Computed values

[PBEsol+DMFT at 600 K with a fixed double counting, paramagnetic] orthorhombic V2O4F (Pmmn), double counting: fixed, kelvin: 600: energy gap from paramagnetic DMFT = 0.0 eV, DMFT quasiparticle mass enhancement m*/m_b = 1.7, coefficient of the T-linear electronic heat capacity per formula unit in DMFT = 11.6 mJ/(mol K²), largest long-time local moment (z component, paramagnetic DMFT) = 0.4 μB, maximum instantaneous local moment along a single axis (DMFT) = 1.55 μB
[DD-r²SCANH with spin-orbit coupling] rhombohedral SrHgO2 (R-3m): calculated bandgap = 5.15 eV
[r2SCAN] monoclinic Ho2SeS2 (C2): formation enthalpy = -2.31 eV per atom
[r²SCAN+rVV10] BiTaS2 (P-3m1): volumetric mass density = 8.58 g/cm3, E_compound − E_competing phases = 80 meV atom⁻¹, cohesive energy = 5.13 eV per atom, total density of states (TDOS) at E_F = 0.52 per eV per atom